Computed values

According to LAK ΔSCF on r²SCAN geometries, an O atom (neighbours Ga at 1.79 Å (which has 4 O), Ga at 1.81 Å (5 O); 2.86 Å from the defect) at an O vacancy holding one H (charge -1; as H on metal; the missing O was bonded to 3 Ga; nearest metals Ga at 1.5 Å, Ga at 1.7 Å, Ga at 2.1 Å, Ga at 3.2 Å and Ga at 3.4 Å) in amorphous Ga-Zn oxide (Ga:Zn = 5:1) (remark: not checked against measurements; a learned potential made the glass; metals trap two of the electrons, and in HSE06 such forms are almost never as stable as charge +1; without the cell's charged background, about 0.2 eV higher per unit of positive charge) has an O 1s chemical shift in binding energy, referenced to the average of all O sites in the defect-free film of -1.08 eV.